Calculated properties

| compound | case | functional | remark | result |
|---|---|---|---|---|
| one H2O molecule on free-standing monolayer h-BN with a 13-atom hole (the three rings about one B) whose 9 rim atoms each carry one H | - | rev-vdW-DF2 on r2SCAN+rVV10 geometries | r2SCAN+rVV10 missed its lab check on the few such cases measured | ΔE_ads in the physisorption well (negative when bound) -0.280 eV |
| atomic S on the Si-terminated TaSi2(10-12) surface | 1.0 S atoms/nm², most stable site | r2SCAN+rVV10 on rescaled rev-vdW-DF2 geometries | the same calculation in rev-vdW-DF2 missed its lab check on pure metals | reaction energy for H₂S(g) → S(ads) + H₂(g) (negative if exothermic) -2.21 eV |
| B adatom on the mixed Ni/Si-terminated NiSi(010) surface | a, b, c labelled so that b < a < c, 1.7 B atoms per square nanometre, lowest-energy site | r2SCAN+rVV10 on rescaled rev-vdW-DF2 geometries | the same calculation in rev-vdW-DF2 missed its lab check on pure metals | ΔE_B = E(B*) + (3/2) E(H₂, gas) − E(*) − E(BH₃, gas) -0.47 eV |
| one O2 molecule on free-standing monolayer 1H-MoS2 with one Mo vacancy | - | rev-vdW-DF2 on r2SCAN+rVV10 geometries | r2SCAN+rVV10 missed its lab check on the few such cases measured; the molecule can also react with the sheet | ΔE_ads in the physisorption well (negative when bound) -0.093 eV |